{"formula": "Y2Mo2O7", "sg": "Fd-3m", "case": "(001) biaxial strain, ε∥ = +2%, ε⊥ = 0", "xc": "PBEsol", "density of states within about 0.4 eV of the Fermi level [states/eV per atom]": 0.307, "spin polarisation near the Fermi level [%]": 86.41, "largest spin moment on one atom [μB]": 1.697, "energy relative to the unstrained cell [meV/atom]": 12.60, "mean in-plane stress, positive in tension [GPa]": 8.419}
{"formula": "MnPt7", "sg": "Cmmm", "case": "+1.5% equibiaxial strain in (001)", "xc": "PBEsol", "longest distance from Pt to its first shell of neighbours [Å]": 2.884, "strain normal to the (001) plane [%]": -1.966}
{"formula": "SnGe4C", "sg": "P3m1", "xc": "PBEsol", "formation energy [eV per atom]": 0.53}
{"formula": "NaAgGaAlO4", "sg": "I-4", "case": "I-4 order with 33% unlike pairs", "xc": "SevenNet-l3i5 (machine-learned potential)", "volume [Å³ per atom]": 13.4}
{"formula": "K2InBiI6", "sg": "R3", "xc": "PBEsol", "formation energy [eV per atom]": -1.04}
{"formula": "Ta2Au3", "sg": "I4/mmm", "xc": "SCAN", "remark": "doubtful: it includes the strain energy of another functional's geometry", "formation energy [eV per atom]": -0.18}
{"formula": "Nb5Se4", "sg": "I4/m", "case": "applied [001]–[100] shear of +0.75%", "xc": "r²SCAN", "mean distance to the nearest neighbour [Å]": 2.639, "shortest distance from Nb to its first shell of neighbours [Å]": 2.612, "longest distance from Nb to its first shell of neighbours [Å]": 2.889}
{"formula": "Cs3InBr6", "sg": "Fm-3m", "xc": "PBEsol", "formation energy [eV per atom]": -1.54}
{"formula": "wurtzite BeO", "sg": "P63mc", "case": "+5.4% shear strain between [11-20] and [1-100]", "xc": "r²SCAN", "calculated band gap [eV]": 8.37, "experiment": "unstrained BeO (wurtzite, P63mc): band gap = 10.63 eV (77 K, direct)"}
{"formula": "KTlAu2I4", "sg": "I222", "case": "(010) biaxial strain, ε∥ = -3.6%, ε⊥ = 0", "xc": "HSE06", "remark": "doubtful", "mean electron effective mass [electron masses]": 0.92}
{"formula": "TiAlO3", "sg": "R3m", "xc": "HSE06+BSE", "binding energy of the lowest direct exciton [eV]": 1.732, "energy of the lowest bright exciton [eV]": 2.327, "onset of strong absorption (10 per μm) [eV]": 2.241}
{"formula": "SbCl5", "sg": "P63/mmc", "case": "at p = 1 GPa", "xc": "vdW-DF-cx", "calculated smallest direct gap [eV]": 1.628}
{"formula": "Ba3As2Sb", "sg": "P-62m", "xc": "r²SCAN", "bulk modulus [GPa]": 34}
{"formula": "Mg2TaSe3", "sg": "P-3m1", "xc": "r2SCAN-L", "density of states within about 0.2 eV of the Fermi level [states/eV per atom]": 0.357}
{"formula": "In5P2Sb3", "sg": "Imm2", "xc": "PET-OMAD-S (machine-learned potential)", "bulk modulus [GPa]": 48}
{"formula": "C4Cl3CoO4Ge", "sg": "R3", "xc": "r2SCAN+D3(BJ)", "volume [Å³ per atom]": 19.1}
{"formula": "ordered CuAl0.5Ga0.5O2", "sg": "P-6m2", "xc": "AM05", "volume [Å³ per atom]": 10.5}
{"formula": "LaRhNiSnSb", "sg": "P4/nmm", "xc": "HSE06", "calculated band gap [eV]": 0.00}
{"formula": "TeSe", "sg": "P63/mmc", "xc": "r2SCAN-L", "formation energy [eV per atom]": 0.26}
{"formula": "HgIrF6", "sg": "R-3", "xc": "SevenNet-0 (machine-learned potential)", "elastic constant C44 [GPa]": 12.92, "Poisson's ratio (Hill average)": 0.251, "longitudinal speed of sound in a polycrystal [km/s]": 1.775, "transverse speed of sound in a polycrystal [km/s]": 1.024, "elastic Debye temperature [K]": 136.5}
{"formula": "HfAu4", "sg": "I4/mmm", "case": "on the lattice of NbAu4", "xc": "rMS-RPBEl", "calculated band gap [eV]": 0.00}
{"formula": "NiPtCuAl3", "sg": "Pmm2", "case": "at p = 5 GPa", "xc": "r²SCAN", "longest distance from Al to its first shell of neighbours [Å]": 2.930, "change in volume [%]": -3.649}
{"formula": "Co3Ag2Cu2", "sg": "Cm", "case": "at 15 GPa", "xc": "r²SCAN", "density of states within about 0.2 eV of the Fermi level [states/eV per atom]": 0.537, "spin polarisation near the Fermi level [%]": -54.87, "largest spin moment on one atom [μB]": 1.964}
{"formula": "U2Cu4Bi5", "sg": "I4/mmm", "xc": "r²SCAN", "remark": "not the ground state", "formation energy [eV per atom]": -0.01}
{"formula": "PrAuO3", "sg": "R-3c", "xc": "SevenNet-0 (machine-learned potential)", "formation energy [eV per atom]": -1.59}
{"formula": "NaBaTiBiO6", "sg": "F-43m", "case": "-0.5% equibiaxial strain in (001)", "xc": "PBEsol", "energy relative to the unstrained cell [meV/atom]": 0.806, "mean in-plane stress, positive in tension [GPa]": -1.697}
{"formula": "ordered In0.5Ga0.5Sb0.75As0.25", "sg": "Pm", "xc": "PET-MAD-S 1.6 (machine-learned potential)", "formation energy [eV per atom]": -0.26}
{"formula": "K2AgCoCl6", "sg": "P-3m1", "xc": "PBEsol", "remark": "doubtful", "mean electronic relative permittivity": 3.481, "long-wavelength refractive index (mean over directions)": 1.866}
{"formula": "CoNi12Li3", "sg": "P4/mmm", "xc": "PET-OMat-S (machine-learned potential)", "lowest optical phonon at the zone centre (negative if imaginary) [cm⁻¹]": 81.24}
{"formula": "AmO2", "sg": "I41/amd", "xc": "PBEsol+SOC", "largest spin moment on one atom [μB]": 4.829, "largest orbital moment on one atom, in size [μB]": 1.481, "energy relative to the fluorite structure [meV/atom]": 135.9}
{"formula": "CaAg2Si2", "sg": "I4/mmm", "case": "-1.2% biaxial strain in the (100) plane", "xc": "PBEsol", "density of states within about 0.2 eV of the Fermi level [states/eV per atom]": 0.270, "energy relative to the unstrained cell [meV/atom]": 3.193, "mean in-plane stress, positive in tension [GPa]": -2.324}
{"formula": "In3Al3P2As4", "sg": "P3m1", "xc": "PBEsol+D3(BJ)", "remark": "doubtful: it includes the strain energy of another functional's geometry", "formation energy [eV per atom]": -0.25}